We ran DFT-LDA on MgZnO2 (P3m1) (+2% biaxial strain in the (0001) plane) and found that its mean electron effective mass is 0.24 electron masses.